First-principles data

When orthorhombic Mn2B(113) is calculated with r²SCAN, the E_surf is 2.7 J m-2.
We ran r2SCAN+rVV10 on PbP2N4(120) (#33) (remark: perhaps lowered by a distortion) and found that its E_surf is 1.4 J m-2.
When Th3Ba2O8(02-1) (#2) is calculated with r²SCAN, the E_surf is 0.8 J m-2.
When Pt8Sr2As(160) (#38) is calculated with r²SCAN, the E_surf is 1.4 J m-2.